- WC (space group Fm-3m): rev-vdW-DF2 average DOS within approximately ±0.2 eV of the Fermi level 0.537 states/eV per atom
- YSc₂N₃ (space group P3̄m1, #164), ε_biax = +2% in the (101̄0) plane: LDA average DOS within approximately ±0.2 eV of the Fermi level 0.030 states/eV per atom